Computed values

We ran HISS on a (100) slab of ordered PbSnS1.5Te0.5 (P-1) (6.9 Å thick layer) (remark: doubtful: the cells may differ in a second way, such as a distortion that only some of them made, so their differences needn't come from the stated change) and found that its electron affinity is 4.79 eV.